DFT-PBEsol run on NiPt (No. 187), (11-20) face, d_slab = 6.7 Å finished: mean density of states in a window of roughly ±0.2 eV centred on EF = 1.598 states/eV per atom, spin polarization near EF = -49.69 %, maximum local spin moment = 0.830 μB
DFT (r2SCAN) run on K₂MnS₂ (No. 72), As(S) center, 25% As-doped (remark: not the ground state) finished: total spin magnetic moment of the cell = 9 μB, maximum local spin moment = 4.068 μB
DFT-PBE run on FeB-type TiSi (Pnma), (010) surface, 7.3 Å film finished: work function φ = 3.94 eV
hybrid DFT (HSE06) run on zinc blende SiGe (No. 216), (1 1 0) face, H-terminated 11.9 Å slab finished: computed minimum direct band gap = 1.715 eV
DFT-PBEsol run on MgZn₅S₃Te₃ (No. 6), Cu(Zn) center (site 2 of 5), substitution level 1/10 (remark: doubtful) finished: total spin magnetic moment of the cell = 0.278 μB, maximum local spin moment = 0.050 μB
PET-MAD-S 1.6 (machine-learned potential) run on PtPdGeSi (No. 26), (0 1 0) face, d_slab = 18.3 Å finished: specific surface energy = 1.59 J m-2
DFT (r2SCAN) run on InGaAl₄N₆ (No. 8), neutral Gaᵢ center, 24-site supercell finished: maximum host-atom displacement = 1.161 angstrom
MACE-MPA-0+D3(BJ) (machine-learned potential) run on 3C-germanium carbide finished: V/N = 12.1 Å³ per atom